Computed values

Task: estimate the transition-state theory on rev-vdW-DF2//r²SCAN+rVV10 result for (ethylcyclopentadienyl)(pyrrolyl)ruthenium adsorbed on a full inhibitor layer of aniline (bound by aniline → C6H6N* + ½ H2; 5.4 per nm²) on Cu(111) (clean surface) (lateral cell area 1.48 nm², under 10 Pa of gas) (remark: not checked against measurements; with estimated vibrations).
Answer: log10 of the equilibrium fractional coverage by the intact molecule, ignoring reactions (250 °C) -10.4

Q: What does transition-state theory on rev-vdW-DF2//r²SCAN+rVV10 give for bis(ethylcyclopentadienyl)manganese adsorbed on TiN (100), bare (lateral cell area 1.16 nm², under 10 Pa of gas) (remark: not checked against measurements; crowded by its periodic images; the adsorbed molecule has a nearly broken bond; the gas's spin state is unsure)?
A: The log10 of the equilibrium fractional coverage by the intact molecule, ignoring reactions (250 °C) is -0.2.

Task: estimate the transition-state theory on rev-vdW-DF2//r²SCAN+rVV10 result for bis(cyclopentadienyl)cobalt adsorbed on amorphous HfO2 with 6.7 OH per nm² (1.19 nm² cell, gas at 10 Pa) (remark: not checked against measurements; one patch of a glass that a learned potential made).
Answer: log10 of the equilibrium fractional coverage by the intact molecule, ignoring reactions (250 °C) -5.2

Q: What does transition-state theory on optB88-vdW//r²SCAN+rVV10 give for (1,3-cyclohexadiene)(methylcyclopentadienyl)iridium adsorbed on a full inhibitor layer of (dimethylamino)trimethylsilane (bound by SiMe3(NMe2) + H* → SiC3H9* + C2H7N; 2.8 per nm²) on amorphous SiO2 surface with an OH density of 4.1 nm⁻² (lateral cell area 1.45 nm², under 10 Pa of gas) (remark: not checked against measurements; one patch of a glass that a learned potential made; the slab has a lower form; with estimated vibrations)?
A: The log10 of the equilibrium fractional coverage by the intact molecule, ignoring reactions (250 °C) is -7.2.

Q: What does transition-state theory on rev-vdW-DF2//r²SCAN+rVV10 give for Mo(CO)6 adsorbed on a full inhibitor layer of (dimethylamino)dimethyl(octyl)silane (bound by SiMe2(nOct)(NMe2) → SiC11H26N* + CH3*; 1.3 per nm²) on W(110) (clean surface) (lateral cell area 1.48 nm², under 10 Pa of gas) (remark: not checked against measurements; it binds more strongly between the inhibitors; with estimated vibrations)?
A: The log10 of the equilibrium fractional coverage by the intact molecule, ignoring reactions (250 °C) is -7.9.